First-principles data

Task: estimate the HSE06 result for a Cu-for-Ga substitution in gallium nitride (charge 0, spin 1, about Cs symmetry, nucleus: Ga with 4 N at 1.91 to 1.95 Å, 3.22 Å from the atom with the most spin, mean of 2 alike) (remark: the isotropic part lacks core polarization).
Answer: principal value of A(⁶⁹Ga) closest to zero -7.97 MHz, ⁶⁹Ga A-tensor eigenvalue of intermediate magnitude -9.82 MHz and ⁶⁹Ga principal hyperfine coupling constant (largest in magnitude) -10.1 MHz

Task: estimate the B2GP-PLYP-D3(BJ)//ωB97X-D3(BJ) result for the gas-phase dissociative ionization e⁻ + Ru(allyl)Br(CO)2 → Ru(allyl)(CO)2 + Br⁺ + 2 e⁻ (remark: not checked against measurements).
Answer: thermochemical reaction threshold ΔE(0 K) 14.36 eV

Q: What does ωB97M-V without VV10//ωB97X-D3(BJ) give for gaseous Ta(SH)2 (name: bis(sulfanyl)tantalum) (remark: a ground state's spin is unsure)?
A: The dipole moment μ is 1.44 D.

Q: What does PBEsol on r2SCAN geometries give for Sb on Ru's site at the coherent twin boundary on (111) in ruthenium in Fm-3m (remark: not checked against measurements; the reference site may not be converged)?
A: The segregation energy at the site closest to the fault plane (negative = bound) is 0.382 eV and the E_seg at the most stable site near the fault, negative for binding is -0.020 eV.

Task: estimate the transition-state theory on r2SCAN+rVV10 result for MoOCl4 adsorbed on a full inhibitor layer of butanethiol (bound by BuSH → C4H9S* + ½ H2; 5.6 per nm²) on bare TiN(100) (1.78 nm² cell, gas at 10 Pa) (remark: not checked against measurements; its electronic state is in doubt; the adsorbed precursor is ionized, so this holds only at about one per cell; the reference layer relaxed to a lower form; with estimated vibrations).
Answer: log10 of the equilibrium fractional coverage by the intact molecule at 400 °C, ignoring reactions -4.6

Q: What does PBEsol on HSE06 geometries give for an O vacancy (charge 0; 3.3 Å into the amorphous Al2O3 from the interface; nearest its centre are Al at 1.6 Å, Al at 1.7 Å and Al at 1.7 Å) in a stack of cation-terminated In0.5Ga0.5As(001)/Al2O3 heterostructure (remark: atoms' shifts narrowly missed their lab check; one small model of the interface; the alloy is an ordered stand-in)?
A: The initial-state contribution to the defect-induced Al 2p binding-energy shift of an atom 1.6 Å from the defect's center is 0.08 eV, the initial-state Al 2p core-electron binding energy shift (ΔCEBE) induced by the defect on one atom lying 1.7 Å from its centre, the lower in value of 2 classes at that radius is -0.08 eV, the defect-induced Al 2p core-level binding energy shift (initial-state approximation, single atom at 1.7 Å from the defect centre, higher-valued of 2 groups there) is 0.27 eV, the initial-state contribution to the defect-induced O 1s binding-energy shift of an atom 2.5 Å from the defect's center is 0.07 eV, the initial-state contribution to the defect-induced O 1s binding-energy shift of an atom 2.7 Å from the defect's center is 0.02 eV and the initial-state O 1s binding-energy shift caused by the defect (mean over 4 atoms 2.8 Å from the defect's centre, the 3rd highest in value of 3 sorts there) is -0.02 eV.

Task: estimate the PBEsol ΔSCF on r2SCAN+rVV10 geometries result for an O atom (in C2H3O2; bonded to C, and to Ga of the surface; one of 2 alike) of reacted acetic acid (split into C2H3O2 (on Ga) and H (on O)) on pristine β-Ga2O3(010) (coverage 0.73 per nm²) (remark: its lab check passed, but had no case like this; the surface is metastable, as it has a lower form; other products may be lower).
Answer: O 1s core-level binding energy (CLBE, from the surface's pre-adsorption vacuum level, aligned to one measured peak) 538.57 eV and oxygen 1s core-electron binding energy shift (ΔCEBE) from the same level in the substrate 2.15 eV

Q: What does non-spin-polarized r2SCAN+rVV10//rev-vdW-DF2 in VASP give for the reaction Al(N(CH3)2)F2* → AlF2* + N(CH3)2* on NiAl(110) (remark: the same calculation in rev-vdW-DF2 missed its lab check; these minima needn't be the lowest)?
A: The forward activation energy from the local minimum immediately preceding the transition state is 0.433 eV and the reverse activation energy relative to the adjacent product-side local minimum is 0.027 eV.

Q: What does r²SCAN give for Heusler Pd2ScAl in Fm-3m (remark: not checked against measurements; the lattice has imaginary phonons at 295 K in one or more functionals)?
A: The squared Drude plasma energy is 35.4 eV².

Task: estimate the LAK with a full core hole on r2SCAN geometries result for an O atom (neighbours Zn at 2.02 Å (which has 4 O), Zn at 2.04 Å (4 O), In at 2.18 Å (5 O), In at 2.21 Å (6 O)) in amorphous In-Ga-Zn oxide (In:Ga:Zn = 5:1:3) (defect-free, quenched sample 3, 1 eV broadening, energy scale calibrated to ZnO's measured peak) (remark: not checked against measurements; a learned potential made the glass).
Answer: X-ray absorption cross-section σ at O K-edge peak 1 of 5 0.91 Mb, O K-edge absorption cross section at the 2nd of 5 peaks 0.79 Mb, O K-edge absorption cross section at the 3rd of 5 peaks 0.63 Mb, oxygen K-edge X-ray absorption cross section at peak 4 of 5 0.47 Mb and oxygen K-edge X-ray absorption cross section at peak 5 of 5 0.39 Mb

Task: estimate the r²SCAN result for the Σ83 (735)[11-2] symmetric tilt grain boundary in rock-salt MgO (remark: not checked against measurements).
Answer: γGB 2.600 J/m2 and excess volume per unit area 0.59 Å

Task: estimate the harmonic transition-state theory on RPBE//rev-vdW-DF2 result for the reaction RhCp(CO)2* → Rh(CO)2* + (Cp)* on Rh(211) (remark: a bond is so stretched that an adsorbate may be little more than its pieces; it probably has a faster way to split; no saddle was found on the path).
Answer: log10 of the forward rate coefficient in s⁻¹ at 200 °C 12.4, log10 of the forward rate coefficient in s⁻¹ at 300 °C 12.9 and log10 of the forward rate coefficient in s⁻¹ at 400 °C 13.1